compound; symmetry; case; method; a-axis lattice constant [Å]; lattice constant b [Å]; lattice parameter c [Å]; density ρ [g/cm³]; mean nearest-neighbour distance [Å]; minimum first-shell coordination distance d_min of C [Å]
Nb6CP5; No. 10; at 3 GPa; PBEsol; 6.077; 3.391; 8.682; 6.724; 2.359; 2.145